Calculated properties

| compound | system | functional | remark | ΔEB(O 1s, initial state) with respect to the pristine-film O average [eV] | initial-state O 1s core-level binding energy shift relative to the same atom in the defect-free structure [eV] |
|---|---|---|---|---|---|
| low-density amorphous structure of InGaZnO4 at 5.53 grams per cubic centimetre | O atom (bonded to 3 Ga; 2.87 Å from the defect) at interstitial H (charge -1; as a hydroxyl; nearest metals Zn at 2.4 Å, Zn at 2.4 Å, Ga at 2.5 Å, In at 2.9 Å and Ga at 2.9 Å) | r²SCAN | not checked against measurements; a learned potential made the glass; metals trap two of the electrons, and in HSE06 such forms are almost never as stable as charge +1; includes a lasting rearrangement of the glass; without the cell's charged background, about 0.2 eV higher per unit of positive charge; with the core hole its sign may differ | -0.04 | -0.19 |